Within harmonic transition-state theory on r²SCAN+rVV10//rev-vdW-DF2, the surface reaction CNH2(ads) → CNH(ads) + H(ads) on C49-TiSi2(021) with Si termination (lattice parameters a < c < b) (remark: the same calculation in rev-vdW-DF2 missed its lab check on barriers) is found to have a log10 of the forward rate constant in s⁻¹ (200 °C) of 2.8, a log10 of the forward rate constant in s⁻¹ (300 °C) of 4.7, a log10 of the forward rate constant in s⁻¹ (400 °C) of 6.0 and a log10 of the backward rate constant in s⁻¹ (300 °C, per site at unit coverages) of 2.4.

Pt on the Si site in alpha-quartz SiO2 (charge 0, spin 1, about C2 symmetry, nucleus: Si with 4 O at 1.60 to 1.62 Å, 3.3 Å from the atom with the most spin, mean of 2 alike) was studied in HSE (remark: the isotropic part lacks core polarization), where its isotropic ²⁹Si hyperfine coupling a equals 3.64 MHz and its axial ²⁹Si hyperfine coupling b (A∥ = a + 2b) equals -0.47 MHz.

Within PBEsol on rescaled r²SCAN geometries, a suspended 0.83 nm diameter [100]-oriented nanowire of TiN (No. 225) (wire stoichiometry Ti12N12, 24 atoms in the 1D unit cell) is found to have a density of states at the Fermi level of 0.349 states/(eV atom).

Within LAK on r²SCAN geometries, an H on metal at an O vacancy holding two H (charge 0) in amorphous oxide of In and Ga in the atomic ratio 2:1 (remark: such values missed their lab check, which had only other elements; a learned potential made the glass) is found to have a size of the quadrupole coupling C_Q of ²H (mean over 4 sites) of 0.042 MHz, a size of the quadrupole coupling C_Q of ²H (lowest of 4 sites) of 0.031 MHz, a size of the quadrupole coupling C_Q of ²H (highest of 4 sites) of 0.057 MHz and a scatter (1σ) of the size of the quadrupole coupling C_Q of ²H (over 4 sites) of 0.011 MHz.

Mo(CO)6 adsorbed on a full inhibitor layer of butylphosphonic acid (bound by BuPO3H2 → PC4H10O3* + ½ H2; 5.4 per nm²), less one molecule per cell, on bare tungsten(110) (surface cell area 1.48 nm²) was studied in rev-vdW-DF2//r²SCAN+rVV10 (remark: not checked against measurements; the reference layer relaxed to a lower form), where its molecular adsorption energy (negative if bound) equals -0.44 eV.

The reaction O-H* + MoF6 → O-MoF5* + HF at a full inhibitor layer of (dimethylamino)trimethylsilane (bound by SiMe3(NMe2) + H* → SiC3H9* + C2H7N; 2.7 per nm²), less one molecule per cell, on amorphous Al2O3 film surface with an areal OH density of 7.2/nm² (surface cell area 1.11 nm²) was studied in r²SCAN+rVV10 (remark: not checked against measurements; one patch of a glass that a learned potential made; the slab has a lower form), where its transition-state energy (relative to the separated reactants) equals -0.38 eV, its activation barrier (from the adsorbed state) equals 0.66 eV, its shift of the transition-state energy by the inhibitor (inhibited less uninhibited surface, each at its best site) equals 0.87 eV, its reaction energy (from the separated reactants to the adsorbed products) equals -1.52 eV and its reaction energy (from the separated reactants to the separated products) equals -1.13 eV.

the gas-phase reaction Ge(OMe)4 + H2S → Ge(OMe)3(SH) + MeOH was studied in CCSD(T)//PBE0-D3(BJ) (remark: not checked against measurements), where its reaction enthalpy at 298 K equals -2.5 kJ/mol.

Within ωB97M-V//ωB97X-D3(BJ), gaseous Nb(NtBu)Br2⁻ (anion of: dibromo(tert-butylimido)niobium) is found to have a ground-state spin multiplicity of 3.

Ce-alloyed polar Pca2₁ HfO2 with Ce on 6.25% of cation sites ((111) film, +3% biaxial strain, Hf30Ce2O64 SQS cell, single domain, axis 1 = long axis, axis 3 ∥ P (fluorite reference)) was studied in DFT-LDA (remark: not checked against measurements), where its elastic constant C44 equals 80 GPa, its elastic constant C55 equals 59 GPa and its elastic constant C66 equals 104 GPa.

the gas-phase reaction TaCl4(NHMe) → TaCl4 + NHMe was studied in ωB97M-V//PBE0-D3(BJ) (remark: not checked against measurements), where its bond dissociation enthalpy at 298 K equals 319.1 kJ/mol, its Gibbs energy of reaction at 298 K and 1 bar equals 268 kJ/mol, its Gibbs energy of reaction at 500 K and 1 bar equals 232 kJ/mol and its Gibbs energy of reaction at 700 K and 1 bar equals 197 kJ/mol.

Within ωB97X-D3(BJ), gaseous GaH3(AsH3) (name: (arsine)trihydridogallium) is found to have a zero-point energy of 1.227 eV, a lowest harmonic wavenumber of 106 cm-1 and a highest harmonic wavenumber of 2338 cm-1.

Within LAK on r²SCAN geometries, an O atom (bonded to 3 In; 2.70 Å from the defect) at an O vacancy holding one H (charge +1; as H on metal; the missing O was bonded to 2 In and 1 Ga; nearest metals In at 2.0 Å, Ga at 2.0 Å, In at 2.1 Å, Ga at 3.0 Å and In at 3.5 Å) in low-density non-crystalline InGaZnO4 (mass density 5.24 g/cm³) (remark: such values missed their lab check; a learned potential made the glass) is found to have a quadrupole coupling C_Q of ¹⁷O of 5.46 MHz.

Within RPBE on rescaled rev-vdW-DF2 geometries, Ru(10-15) (stepped surface) with W on one top-plane Ru site (remark: the same calculation in rev-vdW-DF2 missed its lab check on pure metals) is found to have a substitution energy (W taken from solid W, Ru returned to solid Ru) of 0.10 eV and a segregation energy (from the like site 3.9 Å deep, negative if this site is favored) of 0.45 eV.

Within r²SCAN with a full core hole, an O atom (neighbours Ga at 1.81 Å (which has 4 O), Zn at 1.92 Å (4 O), In at 2.23 Å (5 O); 3.45 Å from the defect) at an O vacancy (charge 0; the missing O was bonded to 2 In and 2 Zn; nearest metals In at 1.7 Å, In at 2.2 Å, Zn at 2.2 Å, Zn at 2.6 Å and In at 3.4 Å) in In-Ga-Zn oxide (amorphous, 4:2:3 metal atomic ratio) (1 eV broadening, energies calibrated against the measured ZnO peak) (remark: not checked against measurements; a learned potential made the glass) is found to have a peak cross-section of the O K-edge absorption (1st of 2 peaks) of 1.23 Mb and a peak cross-section of the O K-edge absorption (2nd of 2 peaks) of 0.42 Mb.

Within r²SCAN+rVV10 with HSE06 band edges, Cr on the In site in InAs (remark: this method missed its lab check on levels) is found to have a zero phonon line (hole capture at charge 0) of 0.24 eV, a relaxation energy (hole capture at charge 0) of 0.12 eV, a mean phonon energy (hole capture at charge 0) of 18 meV, a lower bound on the Huang Rhys factor (hole capture at charge 0) of 6.5 and a classical barrier to nonradiative capture (hole capture at charge 0) of 0.03 eV.

Within GGA-PBEsol, diffusion of the Si self-interstitial along the coherent interface of C54 TiSi2(001) with O-terminated α-quartz SiO2(0001) (SiO2 strained -2.9% and -3.4% to fit a 1:1 ratio of surface cells at 0.1° rotation, in the setting with a shortest and c longest) (remark: the same calculation in r2SCAN missed its lab check; an idealized interface; metastable, as the host can rebuild around the defect) is found to have a migration barrier (along [110]) of 0.95 eV, a migration barrier (in the plane, perpendicular to [110]) of 0.95 eV, a migration barrier in the easiest direction minus the bulk's of 0.85 eV and a migration barrier in the easiest direction minus the bulk's, plus the segregation energy of -0.78 eV.